- initially bare GaN(10-10), after replacing 2 N by 3 O at 3.0 places per nm², 0.99 nm² cell: r2SCAN+rVV10 E_vac(modified) − E_vac(unmodified), each relative to the potential deep in the slab 1.43 eV
- a-Na2Si2O5, one Ar atom, lowest-energy solute site in one amorphous cell, centred 2.82 Å from the nearest atom of the solute-free host, minimum solute–host separation r(Ar–Na) = 2.89 Å: rev-vdW-DF2 on r2SCAN+rVV10 geometries (remark: not checked against measurements; a learned potential made the glass) insertion energy (from the gas phase, negative when bound) 0.03 eV
- adsorbate-free Ag(111) surface, ordered monolayer of the carboxylic acid C12H24O3 (R-COOH → RCOO* + ½ H2, R = 11-hydroxyundecyl): rev-vdW-DF2 (remark: this kind of calculation missed its lab check) packing density with the lowest energy per molecule among 3.97, 4.63 and 5.56 5.56 molecules/nm²
- the aqueous cleavage of the Al-P bond of AlCl2(H2O)-PH2 (a cluster model of AlP) by HCl, 3 further explicit waters, etchant at 1 mol/L, its parts already together, a path on which the metal first binds the new group: PBE0-D3(BJ)/SMD//B3LYP-D4 (remark: this method missed its lab check; includes the metal's uptake of water; the metal may hold too few waters) ΔG(separated reactants → reactant complex) at 25 °C -3.0 kJ/mol, G_rel of the first TS (H transfer) at 25 °C, referenced to the free reactants 6.0 kJ/mol, ΔG_rel of the first intermediate vs. separated reactants, bond still intact, metal without any new group except water, 25 °C -85.9 kJ/mol, ΔG‡(TS2) with respect to the separated reactants for Al–Cl bond formation at 25 °C -35.4 kJ/mol, ΔG of the second intermediate vs. separated reactants (bond intact, new ligand other than H2O on the metal, 25 °C) -63.6 kJ/mol, Gibbs free energy change from the isolated reactants to transition state 3 (aluminum–phosphorus bond scission) at 25 °C -57.8 kJ/mol
- amorphous SiO2 with 4.1 OH per nm², reaction O-H* + O-Sb(OEt)2* → (O)2Sb(OEt)* + EtOH (later ligand exchange; following O-H* + Sb(OEt)3 → O-Sb(OEt)2* + EtOH; the grafted Sb is bonded to one O of the surface), 1.45 nm² cell: r2SCAN+rVV10 (remark: not checked against measurements; one patch of a glass that a learned potential made) ΔE_rxn (separated products) 0.82 eV, reaction energy to the adsorbed products, before desorption 0.58 eV, desorption energy of the gaseous product 0.24 eV
- O diffusion along the Σ13 (431)[-111] symmetric tilt grain boundary in bcc W: DFT (PBEsol) (remark: the same calculation in r2SCAN missed its lab check) relative energy of substitutional O, referenced to the most stable O state there 0.97 eV, energy difference between interstitial O and the most stable state of O there 0.00 eV
- single Pb_ad on Si(111) with all top-layer Si atoms singly Cl-terminated: r2SCAN+rVV10 (remark: this method missed its lab check on barriers; may depend on the cell and k-mesh) minimum activation energy for surface diffusion by hopping 0.308 eV
- the reaction SiIN(C(CH3)(NCH3))(CH3)* → Me-amd* + SiI* on Co/Si-terminated CoSi2(110), Me-amd: N,N'-dimethylacetamidinate: harmonic transition-state theory on RPBE//rev-vdW-DF2 log10 of the forward rate constant in s⁻¹ at 200 °C 11.1, log10 of the forward rate constant in s⁻¹ at 300 °C 11.5, log10 of the forward rate constant in s⁻¹ at 400 °C 11.7, lg(k_rev/s⁻¹) at 300 °C, site-normalised, unit coverages 1.7
- In-Ga-O in the amorphous phase (In:Ga at. ratio 1:5), Ga atom (bonded to 6 O; to 5 O without the defect; 2.26 Å from the defect) at interstitial H (charge -1; as a hydroxyl; nearest metals Ga at 2.2 Å, Ga at 2.3 Å, Ga at 2.3 Å, Ga at 2.6 Å and Ga at 2.7 Å): DFT (r2SCAN) (remark: such values missed their lab check; a learned potential made the glass; metals trap two of the electrons, and in HSE06 such forms are almost never as stable as charge +1; includes a lasting rearrangement of the glass) C_Q(⁷¹Ga) 17.6 MHz, electric-field-gradient (EFG) asymmetry η 0.14
- InN:Te (P6₃mc) with [Te] = 4.5×10²⁰ cm⁻³ (1.39% of N sites), neutral dopants arranged periodically, fixed undoped r2SCAN cell, without spin-orbit interaction: TASK on r2SCAN geometries (remark: not checked against measurements) penetration of the Fermi level into the conduction band 1.171 eV
- diamond-cubic Ge, Co at a substitutional site (Co_Ge), at the measured lattice, charge 0, spin 1/2, about C3v symmetry, nucleus: Co with 4 Ge at 2.35 to 2.38 Å, part of the defect and with the most spin: hybrid DFT (HSE06) (remark: transition-metal guests' couplings missed their lab check; may be spin-contaminated; the orbital term is left out, and may be large) ⁵⁹Co Fermi contact coupling constant -127 MHz, anisotropic ⁵⁹Co hyperfine parameter b (A∥ = a + 2b) 44.2 MHz
- Si2CN4 (Aea2), Pt on Si's site: DFT (r2SCAN) distance between Pt and its nearest neighbor N in the +2 charge state 1.88 Å, off-center distance of the Pt dopant, charge state +2 0.33 Å, distance between Pt and its nearest neighbor N in the +1 charge state 1.92 Å, off-center distance of the Pt dopant, charge state +1 0.39 Å, distance between Pt and its nearest neighbor N in the 0 charge state 2.00 Å, off-center distance of the Pt dopant, charge state 0 0.46 Å
- NH2 adsorbed on a diamond (111) slab with each outermost C capped by one H, adsorbed as the whole molecule, 1.14 per square nanometre: r2SCAN+rVV10 (remark: not checked against measurements; at best metastable, as a reacted form is lower in r2SCAN+rVV10) E_slab+ads − E_slab − E_ads,free -0.19 eV
- wurtzite ZnO (P63mc), Ag on Zn's site next to Mg on Zn's site, charge 0, spin 1/2, about C1 symmetry, nucleus: Mg with 4 O at 1.92 to 1.96 Å, part of the defect, 3.37 Å from the atom with the most spin: PBEsol on HSE06 geometries e²qQ/h for ²⁵Mg -2.69 MHz, integrated spin magnetization in the atom's Voronoi volume 0.000 electrons
- amorphous InGaZnO4 generated with a cooling rate of 3 K/ps, Ga atom (bonded to 5 O; 3.91 Å from the defect) at an O vacancy with one H 2.2 Å away (charge -1; as H on metal; the missing O was bonded to 1 In, 1 Ga and 2 Zn; the metals nearest to the vacant site are Ga at 1.7 Å, Zn at 1.8 Å, Zn at 2.3 Å, In at 2.4 Å and Zn at 2.9 Å): LAK on r2SCAN geometries (remark: such values missed their lab check; a learned potential made the glass; metals trap two of the electrons, and in HSE06 such forms are almost never as stable as charge +1) C_Q(⁷¹Ga) -13.0 MHz
- reaction between H2O and In(OH)2(NHInF2(H2O))(H2O) in water yielding In(OH)2(NH2)(H2O) and InF2(OH)(H2O), non-ionized species at 1 mol·L⁻¹ in pure water, solvent not modeled explicitly: DLPNO-CCSD(T)/CBS//B3LYP-D4 plus ωB97M-V/SMD solvation (remark: checked against only a few measurements) reaction free energy at 25 °C 10.3 kJ/mol
- Pca2₁ HfO2 with 6.25% Y on cation sites and 3.12% H on anion sites, zero stress, single Hf30Y2O62H2 SQS cell, homogeneous polarization switching with polar and spacer layers interchanged: r2SCAN+rVV10 (remark: not checked against measurements; another path to the same state is lower) ferroelectric switching barrier 99.4 meV per formula unit
- rutile TiO2, Rh-for-Ti substitution (Rh_Ti), charge +2, spin 3/2, about C2 symmetry, nucleus: Rh with 6 O at 1.82 to 1.97 Å, part of the defect and with the most spin: DD-PBE0 on HSE06 geometries (remark: the ground state is unsure) integrated spin magnetization in the atom's Voronoi volume 1.285 electrons
- isolated Ti atom on defective free-standing ML 1H-MoTe2 (one V_Te, upper Te sublayer): RPBE on r2SCAN+rVV10 geometries (remark: the same calculation in r2SCAN+rVV10 missed its lab check) adsorption energy at the most stable site, relative to the isolated atom (positive = bound) 5.08 eV, penetration transition-state energy vs. free atom -1.41 eV, most favourable site energy, adatom on the perfect sheet taken as zero -3.64 eV, energy relative to an adatom on the pristine sheet at the transition state for passing through 0.03 eV
- rock-salt MgO, Sc-vacancy pair (Sc_Mg–v_Mg), charge 0, spin 1/2, about Cs symmetry, nucleus: O with 5 Mg at 2.14 to 2.22 Å, with the most spin: hybrid DFT (HSE06) (remark: HSE06, which gave the structure, may spread the hole too far) oxygen-17 hyperfine interaction tensor eigenvalue closest to zero 68.5 MHz, ¹⁷O principal hyperfine coupling constant (middle by magnitude) 68.5 MHz, principal component of A(¹⁷O) with the largest absolute value -278 MHz, core-polarisation term of the isotropic ¹⁷O HFCC 96.9 MHz
- In-Zn-O in the amorphous phase (In:Zn at. ratio 5:1), O atom (bonded to 4 In; 3.10 Å from the defect) at interstitial H (charge -1; as a hydroxyl; nearest metals Zn at 2.2 Å, In at 2.3 Å, In at 2.6 Å, In at 2.8 Å and In at 3.4 Å): DFT (r2SCAN) (remark: not checked against measurements; a learned potential made the glass; it may ionize in a larger cell; metals trap two of the electrons, and in HSE06 such forms are almost never as stable as charge +1; without the cell's charged background, about 0.2 eV higher per unit of positive charge; with the core hole its sign may differ) initial-state ΔBE(O 1s) vs. the O mean in the defect-free film -0.27 eV, initial-state O 1s core-level binding energy shift relative to the same atom in the defect-free structure -0.02 eV
- bare molybdenum (110) substrate, band of the skeletal bend at N bonded to two C and two Mo (mixed with the rock of CH3 bonded to N; symmetric Mo-N stretch of N bonded to two C and two Mo; one mode per cell) at the reacting site before the step NMe2* → MeN=CH2* + H* (earlier: NMe2 is adsorbed alone), simulation cell of 1.1 nm²: r2SCAN+rVV10 participation of the named motion in the band 49 %
- TiN(100) in which 1.4 N per nm² have been replaced by O, from an initially bare slab, recoil ejection of Ti from the surface, Ti kicked along the outward surface normal, bonded by 4 Ti-N and 1 Ti-O bonds, 0.20 Å beneath the topmost atom, 0.71 nm² supercell, T = 0 K: DFT (r2SCAN) mean titanium-nitrogen bond length to the surface before the kick 2.06 Å, pre-recoil Ti–O bond distance between the kicked species and the surface 2.22 Å, Bader charge on the kicked Ti atom before the kick 1.76 e, average net atomic charge (Bader) per N atom bonded to it before the recoil is applied -1.75 e, average net atomic charge (Bader) per O atom bonded to it before the recoil is applied -1.42 e
- the reaction Al(CH3CH(CH2)CH3)* → Al* + CH3CH(CH2)CH3* on Al/Cu-terminated θ-CuAl2(101): harmonic transition-state theory on RPBE//rev-vdW-DF2 log10 of the forward rate constant in s⁻¹ at 200 °C 2.2, log10 of the forward rate constant in s⁻¹ at 300 °C 4.0, log10 of the forward rate constant in s⁻¹ at 400 °C 5.2, lg(k_rev/s⁻¹) at 300 °C, site-normalised, unit coverages 5.9
- AbA/BcB/CaC/AcA/CaC-stacked 5-layer MoS2, stacking sequence read from the bottom up, capital letters denote anions: optB86b-vdW (remark: not checked against measurements; this method probably binds layers somewhat too strongly) interlayer binding energy Eb per interface 25.29 meV/Å²
- amorphous Ga-Zn oxide (Ga:Zn = 2:1), O atom (bonded to 2 Ga and 2 Zn at 1.89 to 2.49 Å), defect-free, quenched sample 7: HSE06 on r2SCAN geometries (remark: such values missed their lab check; a learned potential made the glass) C_Q(¹⁷O) 3.76 MHz
- hydroxylated α-Al2O3(0001) with 15.3 bridging OH per nm², one impact of a neutral 25 eV Ar atom, incident along the surface normal, on a trajectory passing 1.44 Å from the H atom 0.8 Å above the top and 0.95 Å from the O atom at the top, substrate at 0 K, depth measured down from the topmost host atom, negative above it: r2SCAN molecular dynamics (remark: the total energy wasn't well conserved; one trajectory, not a mean) substrate kinetic energy Ek at 265.1 fs 6.41 eV
- 4H-SiC (P63mc), Mg-O pair (Mg_Si–O_C), ground-state structure at each charge state q: DFT (r2SCAN) (remark: not checked against measurements) lowest diagonal component of the elastic dipole tensor in its principal axes, for charge state +1 and a Fermi level at the valence band edge (positive if it swells the crystal) 2.9 eV, elastic dipole tensor, middle principal component, q = +1, EF at VBM, positive if the defect expands the lattice 3.4 eV, most positive principal value of the elastic dipole tensor for charge state +1, Fermi level pinned at the VBM (positive for an expansive defect) 11.8 eV
- a Si vacancy near the interface of SiO2 on Si0.75Ge0.25(110) strained to Si, 6.5 Å into the Si0.75Ge0.25 from interface 2, at a site bonded to 2 Ge + 2 Si, Fermi level at the VBM of Si0.75Ge0.25, against Si: HISS (remark: one site in one model; not checked against measurements) ΔHf (q = +2) 4.15 eV, ΔHf (q = +1) 3.90 eV, ΔHf (q = 0) 3.91 eV, ΔHf (q = -1) 4.70 eV
- SiC (polytype 3C, space group F-43m, dopant S, Si-site dopant occupancy 3.12%, concentration 1.5×10²¹ cm⁻³), non-SOC calculation, ordered array of charge-neutral dopants, undoped r2SCAN cell parameters, dopant point group 3m: TASK on r2SCAN geometries (remark: not checked against measurements; one dopant per cell can't show mixed charge states) number of free charge carriers in the host bands per impurity atom 0.00
- bare monoclinic HfO2(-111), intact adsorbed SiF4, coverage 0.76 per nm²: r2SCAN on r2SCAN+rVV10 geometries (remark: at best metastable, as a reacted form is lower) adsorption-induced vacuum level shift ΔE_vac (relative to the surface without adsorbate) 0.63 eV
- NiAl (Pm-3m), under a constant hydrostatic pressure of 4 GPa, in shear on (110) along [001], other stresses relaxed, stress and strain counted from the hydrostatic state: DFT (r2SCAN) (remark: past the first instability in r2SCAN) τ_true at shear strain γ = 21% 19.8 GPa, τ_true at shear strain γ = 24.5% 20.2 GPa, τ_true at shear strain γ = 28% 20.0 GPa, τ_true at shear strain γ = 31.5% 19.2 GPa